Calculated properties

DD-PBE0 on HSE06 geometries run on 4H-SiC in P63mc, Ga on Si's site next to interstitial C, 4H polytype, charge 0, spin 1/2, on the quasi-cubic site of Si, about Cs symmetry, nucleus: Si with 4 C at 1.86 to 1.90 Å, 3.27 Å from the atom with the most spin, mean of 2 alike (remark: rough, as it's sensitive to the k-mesh; the isotropic part lacks core polarization) finished: ²⁹Si isotropic hyperfine coupling constant = -12.1 MHz, ²⁹Si dipolar hyperfine coupling T (A∥ = a_iso + 2T) = -0.18 MHz